* La2YFe3Si6 (C2/m), +3.38% shear strain between [100] and [010]: r2SCAN meta-GGA (remark: without LO-TO splitting) highest-frequency Γ mode without LO–TO splitting 403 cm⁻¹